HSE06 run on free-standing 2H-MoS2 monolayer with an adsorbed As atom (remark: the same atoms are lower as another defect; not checked against measurements) finished: E_form of the neutral state, As-rich limit (μ_As = bulk As) = 2.66 eV
r2SCAN+rVV10 run on Mn substitution at Mo paired with a neighbouring H adatom, free-standing 2D 2H-MoSe2 (remark: the same atoms are lower as another defect; a lower bound, as the guest's own compounds aren't counted; not checked against measurements) finished: ΔHf of the neutral defect (Mo-rich, Mn from α-Mn, H from H2 gas) = 2.14 eV, ΔHf of the neutral defect (Se-rich, Mn from α-Mn, H from H2 gas) = 0.09 eV
HSE06 run on substrate-free 1L 2H-WSe2 containing an intralayer Nb interstitial (remark: the same atoms are lower as another defect; not checked against measurements) finished: E_form (neutral, bcc Nb reference) = 4.57 eV
rev-vdW-DF2 run on Cr substitution at Mo paired with a neighbouring H adatom, free-standing 2D 2H-MoTe2 (remark: the same atoms are lower as another defect; its spin or shape changed in this method; not checked against measurements) finished: formation energy when neutral (from bcc Cr, H2 gas and bcc Mo) = 1.84 eV
rev-vdW-DF2 run on C on N's site beside a vacancy of N in free-standing monolayer h-BN (remark: a lower bound, as the guest's own compounds aren't counted; not checked against measurements) finished: zero-charge formation energy under boron-rich conditions, with carbon from graphite = 4.68 eV, zero-charge formation energy under nitrogen-rich conditions, with carbon from graphite = 9.78 eV
HSE06 run on Zn on Hf's site in free-standing monolayer 1T-HfS2 (remark: not checked against measurements) finished: formation energy when neutral (from hcp Zn and hcp Hf) = 5.60 eV